Simulation summary

According to DFT (r2SCAN), Cs2SrHgCl6 [Fm-3m] has a ΔH_f of -1.99 eV/atom.
According to PET-OMat-S (machine-learned potential), ordered In0.75Al0.25As0.75Sb0.25 [Pmm2] has a ΔH_f of -0.23 eV/atom.
According to PET-OMat-S (machine-learned potential), Ti3Ta2NbFe3Ru3 [Cmm2] has a ΔH_f of -0.39 eV/atom.
According to DFT (LDA), Ga7As4Sb3 [R3m] (remark: doubtful: it includes the strain energy of another functional's geometry) has a ΔH_f of -0.21 eV/atom.
According to MACE-MPA-0 (machine-learned potential), MgHg3S2Se2 [R3m] has a ΔH_f of -0.46 eV/atom.
According to DFT (LDA), NaInSTe [Cc] (remark: doubtful: it includes the strain energy of another functional's geometry) has a ΔH_f of -0.71 eV/atom.
According to r2SCAN+SOC, TiMoGe4 [C2/m] has a ΔH_f of -0.18 eV/atom.
At the DFT (LDA) level, NaAg3HfSe4 [P-43m] shows a ΔH_f of -0.64 eV/atom.
At the WC level, SrCdO2 [R-3m] (remark: doubtful: it includes the strain energy of another functional's geometry) shows a ΔH_f of -1.92 eV/atom.
According to r2SCAN+rVV10, Zr4Fe2Ni2Bi3Sb [C2] has a ΔH_f of -0.45 eV/atom.
At the BLYP level, CaYIr2 [P4/mmm] (remark: doubtful: it includes the strain energy of another functional's geometry) shows a ΔH_f of -0.71 eV/atom.
According to hybrid DFT (HSE06), Cu2TlGaS4 [I-4] has a ΔH_f of -0.50 eV/atom.
At the hybrid DFT (HSE06) level, Hf2Zr4TiVN4 [Imm2] shows a ΔH_f of -1.23 eV/atom.
According to DFT (r2SCAN), LaRuC2 [Amm2] has a ΔH_f of -0.31 eV/atom.
According to PET-OMat-S (machine-learned potential), InGa4N2As3 [R3m] has a ΔH_f of -0.10 eV/atom.
At the PET-OMat-S (machine-learned potential) level, YCu2GeSi [I4mm] shows a ΔH_f of -0.56 eV/atom.